HCl + Al(OH)2(OAlF(OH)(H2O))(H2O) → AlFCl(OH)(H2O) + Al(OH)3(H2O) in aqueous solution, undissociated molecules at 1 mol/L in pure water, no explicit solvent | ωB97M-V/SMD//B3LYP-D4 (remark: checked against only a few measurements) | free-energy change ΔG from reactants to products at 25 °C: 1.3 kJ mol⁻¹ | reaction electronic energy: 12.7 kJ mol⁻¹
reaction of CH3C(O)OOH with SiF(GeH3)3 in water to give CH3COOH and SiF(GeH3)2(OGeH3), undissociated molecules at 1 mol/L in pure water, no explicit solvent | PBE0-D3(BJ)/SMD//B3LYP-D4 (remark: checked against only a few measurements) | free-energy change ΔG from reactants to products at 25 °C: -427.3 kJ mol⁻¹
the aqueous reaction H2O2 + GeH(GeH3)3 → H2O + Ge(OH)(GeH3)3, undissociated molecules at 1 mol/L in pure water, no explicit solvent | LC-ωPBE-D3(BJ)/SMD//B3LYP-D4 (remark: checked against only a few measurements) | free-energy change ΔG from reactants to products at 25 °C: -348.1 kJ mol⁻¹
reaction of SiHF(SiH3)2 with H2O2 in water to give SiHF(SiH3)(OSiH3) and H2O, undissociated molecules at 1 mol/L in pure water, no explicit solvent | LC-ωPBE-D3(BJ)/SMD//B3LYP-D4 (remark: checked against only a few measurements) | free-energy change ΔG from reactants to products at 25 °C: -516.3 kJ mol⁻¹